First-principles data

[CCSD(T)//PBE0-D3(BJ)] gas-phase reaction Cd(NEt2)2 → Cd(NHEt)(NEt2) + C2H4 (remark: not checked against measurements; a lower saddle may have been missed): one-step enthalpic barrier at 298 K = 248.6 kJ mol⁻¹